{"formula": "Ru(0001)-(2×2)-O (0.25 ML, hcp sites)", "case": "reaction MoO2Cl2 → MoO2Cl* + Cl* at a full inhibitor layer of aniline (bound by aniline → C6H6N* + ½ H2; 4.0 per nm²), surface cell area 1.76 nm²", "xc": "rev-vdW-DF2//r²SCAN+rVV10", "remark": "not checked against measurements; from a constrained structure, not a true saddle; the inhibitors move aside, over an unknown barrier; the top may be a constrained point on the way into the layer", "ΔETS (vs. separated reactants) [eV]": 0.77, "activation barrier from the adsorbed state [eV]": 1.34}
{"formula": "bare Cu(111)", "case": "reaction TiI4 → TiI3* + I* at a full inhibitor layer of aniline (bound by aniline → C6H6N* + ½ H2; 5.4 per nm²), 1.48 nm² cell", "xc": "optB88-vdW//r²SCAN+rVV10", "remark": "not checked against measurements; from a constrained structure, not a true saddle; its electronic state is in doubt", "ΔETS (vs. separated reactants) [eV]": 3.61, "activation barrier from the adsorbed state [eV]": 4.23, "inhibitor-induced shift in transition-state energy (inhibited minus uninhibited surface, each at its best site) [eV]": 5.65}
{"formula": "Si0.5Ge0.5(100), with OH on each dimer's Si and H on its Ge, on alternate sides of the row", "case": "reaction MoO2Cl2 → MoOCl2(H)* + O* (in which the surface's Si-Ge bond parts, with what it took from the surface in brackets, with further changes of bonds), 1.22 nm² cell", "xc": "r²SCAN+rVV10", "remark": "not checked against measurements; one random arrangement of the alloy; other bonds change too", "energy of the adsorbed products relative to the separated reactants [eV]": -1.58}
{"formula": "clean Pt(111)", "case": "reaction [C4H9S]* + MoCl5 → Cl* + [C4H9S]MoCl4 at a full inhibitor layer of butanethiol (bound by BuSH → C4H9S* + ½ H2; 5.4 per nm²), 1.67 nm² slab cell, gas phase at 10 Pa", "xc": "transition-state theory on r²SCAN+rVV10", "remark": "not checked against measurements; a lower path may exist; each molecule is taken to wait as the bound ion; from a constrained structure, not a true saddle; the top may be a constrained point on the way into the layer; with estimated vibrations", "log10 of the reverse rate constant in s⁻¹ at 400 °C": 0.6, "log10 of the reaction probability per impingement at T = 400 °C": -9.9}
{"formula": "clean Rh(111)", "case": "reaction Ru(EtCp)2 → C14H17Ru* + H* (by C-H scission; Ru(EtCp)2 = bis(ethylcyclopentadienyl)ruthenium), surface cell area 0.99 nm²", "xc": "r²SCAN+rVV10", "remark": "this method missed its lab check on barriers; a higher saddle may lie on the way; crowded by its periodic images; r2SCAN+rVV10's magnetism here may be an artefact", "ΔETS (vs. separated reactants) [eV]": -1.86}
{"formula": "clean Co(0001)", "case": "reaction Ru(PhEt)(Et-chd) → Ru(PhEt)* + Et-chd* (Ru(PhEt)(Et-chd) = (1-ethyl-1,4-cyclohexadiene)(ethylbenzene)ruthenium), 1.47 nm² slab cell, gas phase at 10 Pa", "xc": "transition-state theory on rev-vdW-DF2//r²SCAN+rVV10", "remark": "this method missed its lab check on sticking probabilities; from a constrained structure, not a true saddle; the adsorbed molecule has a nearly broken bond; with estimated vibrations", "Arrhenius Ea of the reaction from the adsorbed state at 250 °C [eV]": 1.38, "log k (base 10, k in s⁻¹) for the surface reaction from the adsorbed state at 250 °C": 1.4}
{"formula": "clean W(110)", "case": "reaction [C5H14NSi]* + Y(MeCp)3 → MeCp* + [C5H14NSi]Y(MeCp)2* (Y(MeCp)3 = tris(methylcyclopentadienyl)yttrium) at a full inhibitor layer of (dimethylamino)trimethylsilane (bound by SiMe3(NMe2) → SiC5H14N* + ½ H2; 2.0 per nm²), 1.48 nm² slab cell, gas phase at 10 Pa", "xc": "transition-state theory on rev-vdW-DF2//r²SCAN+rVV10", "remark": "not checked against measurements; from a constrained structure, not a true saddle; the product can fall back, so it assumes a further step that takes 1 s; with estimated vibrations", "log₁₀ of the net reaction rate per surface site (s⁻¹) at 150 °C, side reactions ignored": -22.3, "log₁₀ of the net reaction rate per surface site (s⁻¹) at 250 °C, side reactions ignored": -21.3, "log₁₀ of the net reaction rate per surface site (s⁻¹) at 350 °C, side reactions ignored": -20.5}
{"formula": "TiN (100), bare", "case": "reaction [C8H17S]* + Ru(EtCp)2 → EtCp* + [C8H17S]Ru(EtCp) (Ru(EtCp)2 = bis(ethylcyclopentadienyl)ruthenium) at a full inhibitor layer of 1-octanethiol (bound by OctSH → C8H17S* + ½ H2; 5.6 per nm²), less one molecule per cell,, 1.78 nm² slab cell, gas phase at 10 Pa", "xc": "transition-state theory on rev-vdW-DF2//r²SCAN+rVV10", "remark": "not checked against measurements; from a constrained structure, not a true saddle; the final products' energy is unknown; the reference layer relaxed to a lower form; with estimated vibrations", "log₁₀ of the net reaction rate per surface site (s⁻¹) at 150 °C, side reactions ignored": -92.5, "log₁₀ of the net reaction rate per surface site (s⁻¹) at 250 °C, side reactions ignored": -75.0, "log₁₀ of the net reaction rate per surface site (s⁻¹) at 350 °C, side reactions ignored": -63.1}
{"formula": "amorphous HfO2 with 6.7 × 10¹⁴ F atoms/cm²", "case": "bis(ethylcyclopentadienyl)ruthenium adsorbed on a full inhibitor layer of aniline (bound by aniline → aniline*; 3.3 per nm²), less one molecule per cell,, surface cell area 1.19 nm²", "xc": "transition-state theory on ωB97M-V//r²SCAN+rVV10", "remark": "not checked against measurements; one patch of a glass that a learned potential made; the slab has a lower form; with estimated vibrations", "kB T² d ln k_des/dT for molecular desorption at 250 °C [eV]": 1.12, "log10(k_des/s⁻¹) for molecular desorption at 150 °C": 4.9, "log10(k_des/s⁻¹) for molecular desorption at 250 °C": 7.4, "log10(k_des/s⁻¹) for molecular desorption at 350 °C": 9.2}
{"formula": "Cu2O(100) with 5.6 bridging OH per nm² (a model of copper's native oxide), carrying the product of O-H* + CoCp2 → O-Co(C5H5)* + CpH", "case": "reaction Co(C5H5)* + H2 → CoH(C5H5)* + H* (with that H on an atom that held the fragment), surface cell area 1.43 nm²", "xc": "r²SCAN+rVV10", "remark": "not checked against measurements; a spin crossing wasn't calculated; the precursor's own reaction is doubtful", "ΔETS (vs. separated reactants) [eV]": 0.75}
{"formula": "amorphous SiO2 with 4.1 OH per nm²", "case": "reaction O-H* + TiI4 → O-TiI3* + HI at a full inhibitor layer of (dimethylamino)trimethylsilane (bound by SiMe3(NMe2) + H* → SiC3H9* + C2H7N; 2.8 per nm²), 1.45 nm² cell, gas at 10 Pa", "xc": "transition-state theory on rev-vdW-DF2//r²SCAN+rVV10", "remark": "not checked against measurements; one patch of a glass that a learned potential made; the slab has a lower form; with estimated vibrations", "log₁₀ of the net reaction rate per surface site (s⁻¹) at 250 °C, side reactions ignored": -22.8, "log₁₀ of the net reaction rate per surface site (s⁻¹) at 400 °C, side reactions ignored": -18.2, "log₁₀ of the net reaction rate per surface site (s⁻¹) at 550 °C, side reactions ignored": -15.2}
{"formula": "amorphous Al2O3 with 7.2 × 10¹⁴ F atoms/cm²", "case": "reaction HfCl4 → HfCl3* + Cl* at a full inhibitor layer of aniline (bound by aniline → aniline*; 0.9 per nm²), surface cell area 1.11 nm²", "xc": "optB88-vdW//r²SCAN+rVV10", "remark": "not checked against measurements; one patch of a glass that a learned potential made; the slab has a lower form", "ΔETS (vs. separated reactants) [eV]": -1.11, "activation barrier from the adsorbed state [eV]": 0.25, "inhibitor-induced shift in transition-state energy (inhibited minus uninhibited surface, each at its best site) [eV]": 0.10}
{"formula": "wurtzite CoO(0001) with 5.7 bridging OH per nm² (a model of cobalt's native oxide)", "case": "reaction O-H* + Hf(NMe2)4 → O-Hf(NMe2)3* + HNMe2 (Hf(NMe2)4 = tetrakis(dimethylamido)hafnium) at a full inhibitor layer of butylphosphonic acid (bound by BuPO3H2 → PC4H10O3* + H*; 2.8 per nm²), 1.40 nm² cell, gas at 10 Pa", "xc": "transition-state theory on r²SCAN+rVV10", "remark": "not checked against measurements; a surface atom is drawn up, over an unknown barrier; an unconfirmed saddle; other bonds change too; the true top may be higher; with estimated vibrations", "log10 of the attempt frequency for reaction from the adsorbed state in s⁻¹ at 250 °C": 9.9, "log k (base 10, k in s⁻¹) for the surface reaction from the adsorbed state at 250 °C": 9.8}
{"formula": "bare C54-phase TiSi2(001)", "case": "reaction HfCp(OMe)3 → Hf(C5H5)(OMe)2* + OMe* (HfCp(OMe)3 = (cyclopentadienyl)trimethoxohafnium), 1.57 nm² slab cell, gas phase at 10 Pa", "xc": "transition-state theory on optB88-vdW//r²SCAN+rVV10", "remark": "r2SCAN+rVV10 missed its lab check on sticking probabilities; other bonds change too; the slab has a lower form", "log k (base 10, k in s⁻¹) for the surface reaction from the adsorbed state at 250 °C": 8.1}
{"formula": "amorphous WO3 slab with a surface OH density of 4.1 per nm², modeling the native oxide on tungsten", "case": "H2 adsorbed on a full inhibitor layer of ethanol (bound by EtOH + OH* → C2H5O* + H2O; 3.4 per nm²), 1.46 nm² slab cell, gas phase at 10 Pa", "xc": "transition-state theory on r²SCAN+rVV10", "remark": "this method missed its lab check on layers' densities and losses; one patch of a glass that a learned potential made", "log10 θeq of the intact molecule at 250 °C, neglecting reactions": -7.4}
{"formula": "hydroxylated rutile SnO2(110) carrying 4.7 terminal OH per nm² and 4.7 bridging OH per nm²", "case": "reaction O-H* + RuCp2 → O-Ru(C5H5)* + CpH (RuCp2 = bis(cyclopentadienyl)ruthenium), 1.29 nm² slab cell, gas phase at 10 Pa", "xc": "transition-state theory on HSE06-D3(BJ)//r²SCAN+rVV10", "remark": "r2SCAN+rVV10 missed its lab check on sticking probabilities; an electron probably moves on adsorption; other bonds change too; sensitive to the slab's thickness", "Arrhenius Ea of the reaction from the adsorbed state at 250 °C [eV]": 1.85, "log k (base 10, k in s⁻¹) for the surface reaction from the adsorbed state at 250 °C": -5.4}
{"formula": "(2×1)-O/Mo(110) with 1/2 ML of O at 3-fold sites", "case": "HfCl4 adsorbed on a full inhibitor layer of aniline (bound by aniline → C6H6N* + ½ H2; 3.9 per nm²), less one molecule per cell,, 1.82 nm² slab cell, gas phase at 10 Pa", "xc": "transition-state theory on optB88-vdW//r²SCAN+rVV10", "remark": "not checked against measurements; it binds more strongly between the inhibitors; rates may be too high at low temperature; with estimated vibrations", "log10 θeq of the intact molecule at 250 °C, neglecting reactions": -6.0}
{"formula": "4H-SiC(0001) surface with each outermost Si atom capped by a single H", "case": "reaction Si-H* + Mo(PhEt)2 → Si-Mo(PhEt)(PhEt·H)* (Mo(PhEt)2 = bis(ethylbenzene)molybdenum), surface cell area 0.98 nm²", "xc": "r²SCAN+rVV10", "remark": "this method missed its lab check on barriers; a higher saddle may lie on the way; a lower path may exist; crowded by its periodic images; on the hexagonally stacked one of this polytype's two terraces; other bonds change too", "activation barrier from the adsorbed state [eV]": 3.19}
{"formula": "amorphous MoO3 surface bearing 4.1 OH groups per square nanometer, a model of the native oxide on Mo metal", "case": "reaction Mo(MeCp)(CO)2(NO) → Mo(MeCp)(CO)(NO)* + CO (Mo(MeCp)(CO)2(NO) = dicarbonyl(methylcyclopentadienyl)(nitrosyl)molybdenum), 1.46 nm² slab cell, gas phase at 10 Pa", "xc": "transition-state theory on HSE06-D3(BJ)//r²SCAN+rVV10", "remark": "r2SCAN+rVV10 missed its lab check on sticking probabilities; an upper limit; from a constrained structure, not a true saddle; its electronic state is in doubt; one patch of a glass that a learned potential made; with estimated vibrations", "log10 of the reaction probability per impingement at T = 250 °C": -4.8}
{"formula": "Si(100)(2×1) saturated with one NH2/H pair per dimer (all NH2 on one side of the row)", "case": "reaction [C4H9S]* + Ru(tmm)(CO)3 → [C4H9S]Ru(tmm)(CO)2* + CO (Ru(tmm)(CO)3 = tricarbonyl(trimethylenemethane)ruthenium) at a full inhibitor layer of butanethiol (bound by BuSH + NH2* → C4H9S* + NH3; 3.4 per nm²), surface cell area 1.18 nm²", "xc": "r²SCAN+rVV10", "remark": "a spectator ligand has slipped on or left its metal; an unconfirmed saddle", "interatomic distance between the reacting ruthenium and sulfur atoms at the transition state [Å]": 2.49, "interatomic distance between the reacting ruthenium and carbon atoms at the transition state [Å]": 2.77}
{"formula": "non-crystalline TiO2 (OH coverage 4.1 nm⁻²) carrying the adduct of O-H* + Ru(cymene)(chd) → O-Ru(cymene)(chd·H)*", "case": "reaction Ru(cymene)(chd·H)* + H2 → RuH(cymene)(chd·H)* + H* (with that H on an atom that held the fragment, and then RuC16H24 leaves to the gas), surface cell area 1.46 nm²", "xc": "optB88-vdW//r²SCAN+rVV10", "remark": "not checked against measurements; one patch of a glass that a learned potential made", "energy of the adsorbed products relative to the separated reactants [eV]": 0.13, "reaction energy between isolated reactants and isolated products [eV]": 1.89, "energy of desorption of the volatile product [eV]": 1.76}
{"formula": "disordered RuO2 on Ru(0001) with an OH density of 3.8 nm⁻² (ruthenium native-oxide model)", "case": "reaction Ru(EtCp)2 → C14H17Ru* + H* (by C-H scission; Ru(EtCp)2 = bis(ethylcyclopentadienyl)ruthenium) at a full inhibitor layer of acetic acid (bound by AcOH + OH* → C2H3O2* + H2O; 3.8 per nm²), less one molecule per cell,, surface cell area 1.57 nm²", "xc": "r²SCAN+rVV10", "remark": "not checked against measurements; from a constrained structure, not a true saddle; one patch of a glass that a learned potential made; the reference layer relaxed to a lower form", "ΔETS (vs. separated reactants) [eV]": 0.62, "activation barrier from the adsorbed state [eV]": 1.61, "inhibitor-induced shift in transition-state energy (inhibited minus uninhibited surface, each at its best site) [eV]": 1.04}